MACE-MPA-0 (machine-learned potential) gives an Au substitutional on Pt (AuPt) in BaSrPt [F4̄3m, No. 216] (1 in 8) an energy of substitution of 0.3 eV. DFT-r2SCAN predicts that a Ga substitutional on Ir (GaIr) in A15 Cr₃Ir (1 in 8) has an energy of substitution of 0.0 eV. v2-sregTM predicts that a (110) slab of MoCr (about 10 Å thick, with Ti for the outermost Cr) has an average DOS within approximately ±0.2 eV of the Fermi level of 0.733 states/eV per atom. HSE03+SOC predicts that the (100) surface of La5PAs4 [Immm] (8.6 Å film) (remark: doubtful: this k-mesh is coarse for a metal) has an E_vac − E_VBM of 3.5 eV. DFT-HSE06 gives an Y substitutional on Pt (YPt) in half-Heusler TiPtGe (1 in 8) (remark: doubtful: it includes the strain energy of another functional's geometry) an energy of substitution of 7.3 eV. DFT-PBEsol predicts that a Ga substitutional on Cu (GaCu) in Rb₂CuCl₂Br₂ [P2₁/c, No. 14] (1 in 4) (remark: doubtful) has a M_tot per cell of 0.000 μB and a maximum site-projected spin moment of 0.000 μB. DFT-PBEsol predicts that Bi substituting for Ni in wolframite-type NiMoO4 [P2/c] (1 in 4) (remark: not the ground state) has a M_tot per cell of 5 μB and a maximum site-projected spin moment of 1.416 μB. DFT-PBEsol gives the (001) face of TaNb₂Si₆ [C222, No. 21] (13.1 Å film) an E_vac − EF of 4.1 eV.